Calculated properties

- rhombohedral ZrHfSn2O6 (R3m): DFT-PBEsol (remark: doubtful) ⟨dNN⟩ (Sn site, 3-fold coordination) 2.242 angstrom